First-principles data

Bi4CuTe7 in P-3m1 | r²SCAN+rVV10 | resistivity times mean free path along worst axis 117 ×10⁻¹⁶ Ω m²
C₅H₅Cl₂CuNO in P2₁/c | hybrid DFT (HSE06) | computed least direct gap 3.18 eV
Rb2CuMgCl5 in Cmc21 | r²SCAN + SOC | valence spin splitting 59 meV | valence spin splitting coefficient α 0.42 eV Å | conduction spin splitting 0.00 meV
K₂MnCl₆ (potassium hexachloromanganate(IV)) in Fm-3m | r²SCAN+U | nearest neighbours (Mn–Cl) 2.29 Å | nearest neighbours (K–Cl) 3.44 Å
Ni5Pt4Au in P4/mmm | DFT (r2SCAN) | mean Bader basin volume (Ni) 10.1 Å³ | mean Bader basin volume (Pt) 16.4 Å³ | mean Bader basin volume (Au) 17.0 Å³
La₄GeAs₂Se in P2/m | r²SCAN+rVV10 | mean interband ε2 from 800 to 2500 nm 14
Zr2Si in Pnma | DFT (r2SCAN) | states at the Fermi level per eV per atom of its element (Zr 4d) 0.93 | states at the Fermi level per eV per atom of its element (Si 3p) 0.18
Bi₂O₂S (bismuth oxysulphide) in Pnnm | DFT (r2SCAN) | quadrupole coupling size (O) 1.71 MHz | highest NQR line (O) 0.468 MHz | field gradient Vzz (S) -3.62 ×10²¹ V/m² | field gradient's asymmetry (S) 0.31 | quadrupole coupling size (S) 6.07 MHz | highest NQR line (S) 3.08 MHz
AgAuV2S4 in P-3m1 | DFT (r2SCAN) | energy above hull 4 meV/atom | cohesive energy 4.26 eV/atom | density 6.41 g/cm³ | formation energy with spin-orbit coupling -0.821 eV/atom
Ca2Ni7InP3 in I-4m2 | DFT (r2SCAN) | electrons per atom (filled shells, Ni 3d) 8.9 | band centre from the Fermi level (filled shells, Ni 3d) -1.92 eV | electrons per atom (filled shells, In 5s) 1.3 | band centre from the Fermi level (filled shells, In 5s) -6.88 eV | electrons per atom (filled shells, In 5p) 2.6 | band centre from the Fermi level (filled shells, In 5p) -3.84 eV
Na₂PuCdSb₂ in Pmc2₁ | r²SCAN+rVV10 | magnetisation 0.42 T | spin polarisation at Fermi level 78 %
Cu₂MnTi₃(PO₄)₆ in P1 | r²SCAN+U | formation energy -2.5 eV per atom
Rb₄NaMg₃F₁₂ in Im-3m | DFT (r2SCAN) | magnetisation 0.041 T | spin polarisation at Fermi level -99 %
FeGaIrO₆ in P-31c | r²SCAN+U | sizes of spin moments (with spin-orbit coupling, Fe) 4.00 μB | sizes of spin moments (with spin-orbit coupling, Ir) 0.89 μB
CsCdRhF6 in Imma | hybrid DFT (HSE06) | computed least direct gap 3.36 eV | computed band gap with spin-orbit coupling 3.31 eV
KTlBeBr₄ in P2₁/m | r²SCAN+rVV10 | electron density of states mass 2.7 m_e | effective density of conduction states at 300 K 1.1e+20 per cm³ | distance to the next conduction band 0.01 eV | hole mass 1.8 m_e | hole density of states mass 2.6 m_e | effective density of valence states at 300 K 1e+20 per cm³
Nb₂VFe₃ in P6₃/mmc | DFT (r2SCAN) | width of hyperbolic range 0.00 eV | mean interband ε2 from 800 to 2500 nm 66
AgSn₃Se₄ in Cmmm | r²SCAN+rVV10 | colour CIELAB (L*) 77 | colour CIELAB (a*) -1 | colour CIELAB (b*) -2 | colour CIELAB (C*) 2
Mn₅C₂ in C2/c | DFT (r2SCAN) | mean Bader basin volume (Mn) 10.5 Å³ | mean Bader basin volume (C) 10.0 Å³
SrAs₃ (strontium triarsenide) in C2/m | r²SCAN+rVV10 | energy above hull 19 meV/atom | cohesive energy 3.51 eV/atom | density 5.13 g/cm³
Mg₂AuGa₂ in C2/m | DFT (r2SCAN) | unscreened plasma energy of free electrons 6.10 eV | least unscreened plasma energy over polarisations 4.48 eV | lowest plasmon 12.66 eV | plasmonic quality −ε1/ε2 at 633 nm 0.24 | sunlight absorbed by an opaque piece 29 % | daylight through a 10 nm film 17 %
PtCu2Au6 in C2/m | DFT (r2SCAN) | interband ε2 (0.5 eV) 47 | interband ε2 (0.75 eV) 29 | interband ε2 (1 eV) 15 | interband ε2 (1.25 eV) 12 | interband ε2 (1.5 eV) 12 | interband ε2 (2 eV) 12
KLaCdO₃ in P2₁/m | hybrid DFT (HSE06) | computed band gap 3.7 eV
ScIrSb in Pnma | DFT (r2SCAN) | electrons per atom (filled shells, Sc 3d) 1.9 | band centre from the Fermi level (filled shells, Sc 3d) -2.19 eV | electrons per atom (filled shells, Ir 5d) 8.3 | band centre from the Fermi level (filled shells, Ir 5d) -2.92 eV | electrons per atom (filled shells, Sb 5s) 1.5 | band centre from the Fermi level (filled shells, Sb 5s) -10.67 eV